Calculated properties

When rhombohedral Sc₂GeS (R-3m) is calculated with derived from r2SCAN and from the RPA on formation and cohesion (on r2SCAN's orbitals), the RPA formation energy minus that of the density functional is 0.079 eV/atom. When tetragonal Sr₂BeN₂ (I4/mmm) is calculated with r²SCAN, the net spin moment is 0.00 Bohr magnetons per atom.